Li2ZrN2 in P-3m1, ε_[11-20] = +1.5%, uniaxial by DFT-PBEsol (remark: without LO-TO splitting) -> highest Γ-point phonon frequency 622 cm^-1